DFT results

According to rSCAN, Zr2TiN3 (P2/m) (remark: doubtful: it includes the strain energy of another functional's geometry) has an energy of formation of -1.9 eV/atom. According to MACE-MPA-0 (machine-learned potential), Ca4SeO3 (Pm-3m) has an energy of formation of -2.5 eV/atom. According to r2SCAN+D3(BJ)-ATM, Cs6InAs3 (P21/m) (remark: doubtful: it includes the strain energy of another functional's geometry) has an energy of formation of -0.6 eV/atom. At the PET-OMAD-S (machine-learned potential) level, Sn3GeS6Se2 (C2/m, no. 12) shows an energy of formation of -0.4 eV/atom. At the SevenNet-l3i5+D3(BJ) (machine-learned potential) level, Cd2I3Cl (R-3m, no. 166) shows an energy of formation of -0.9 eV/atom. According to GGA-PBE, the zinc cadmium indium oxide ZnCdIn4O8 (F-43m, no. 216) has an energy of formation of -1.5 eV/atom. In experiments on ZnS (zincblende, F-43m), the formation enthalpy is -206 kJ/mol (298.15 K). According to PBE+D3, 15R-zinc sulphide (remark: doubtful: it includes the strain energy of another functional's geometry) has an energy of formation of -0.9 eV/atom. At the SevenNet-0 (machine-learned potential) level, the magnesium zinc cadmium oxide Mg3ZnCdO5 (P2/m, no. 10) shows an energy of formation of -2.1 eV/atom. At the PET-OMat-S (machine-learned potential) level, the indium gallium selenide InGaSe2 (R3m, no. 160) (remark: doubtful: it includes the strain energy of another functional's geometry) shows an energy of formation of -0.5 eV/atom. At the GGA-PBE level, Cd5HgS3Te3 (P3m1, no. 156) shows an energy of formation of -0.4 eV/atom. According to GGA-PBE, Ba3Ti2SnO9 (Cmmm) has an energy of formation of -2.8 eV/atom. At the DFT-LDA level, Mo3SSe4Te (Cm, no. 8) (remark: doubtful: it includes the strain energy of another functional's geometry) shows an energy of formation of -0.7 eV/atom. According to r²SCAN, the cobalt nickel silicide CoNi2Si6 (I4/mmm, no. 139) (remark: doubtful: it includes the strain energy of another functional's geometry) has an energy of formation of -0.4 eV/atom. According to PBE+rVV10L, a sheet of monoclinic molybdenum ditelluride (1 layer) (remark: doubtful: it includes the strain energy of another functional's geometry) has an energy of formation of -0.2 eV/atom. At the revPBE level, the barium lead titanium oxide BaPb2Ti3O9 (P3m1, no. 156) shows an energy of formation of -2.5 eV/atom. At the PBE+D3(BJ) level, a sheet of 2H-tantalum(IV) sulfide (1 layer) shows an energy of formation of -1.1 eV/atom.